crystal & system & method & remark & result \\
\hline
gaseous AlBr3(thf) & name: tribromo(tetrahydrofuran)aluminium & binary-encounter-Bethe (BEB) theory on Hartree-Fock orbitals with an ωB97M-V threshold & not checked against measurements & peak total electron-impact ionisation cross-section 24.7 Å²; peak position of the electron-impact ionization cross section 69 eV \\
gas-phase reaction Mg(OEt)2 + H2O → Mg(OH)(OEt) + EtOH & - & PBE0-D3(BJ) & - & magnitude of the imaginary vibrational frequency at the first-order saddle point 792 cm^-1; interatomic distance between oxygen and hydrogen in the transition state, for the bond that breaks 1.193 Å; interatomic distance between magnesium and oxygen in the transition state, for the bond that breaks 1.934 Å; d$_{TS}$(O-H), forming bond 1.235 Å; d$_{TS}$(Mg-O), forming bond 1.963 Å \\
the reaction SiH2CH2CHCH2* → CH2CHCH2* + SiH2* on Si-terminated PtSi(011) (axes b < a < c) & - & optB88-vdW//rev-vdW-DF2 & not checked against measurements & reaction energy for separately adsorbed reactants and products 0.23 eV \\
5-atom aluminum nucleus on the clean MgO(100) surface & lowest-energy flat-lying configuration & r2SCAN+rVV10 & - & minimum Al-Al interatomic distance in the cluster 2.71 Å; d$_{min}$(O_surf) 1.96 Å; net Bader charge of the cluster 0.51 e; net Hirshfeld spin moment of the cluster 0.6 μB; binding energy of the cluster to the surface, relative to the free cluster in the same frozen geometry (positive if bound) 4.77 eV \\